gaseous PH2(iPr), name: isopropylphosphine
functional: G0W0@ωB97X-D3(BJ)//ωB97X-D3(BJ)
remark: not checked against measurements
binding energy of occupied level 11 (counted from the highest, with levels of like energy grouped): 20.8 eV
binding energy of occupied level 12 (counted from the highest, with levels of like energy grouped): 22.5 eV
binding energy of occupied level 13 (counted from the highest, with levels of like energy grouped): 25.2 eV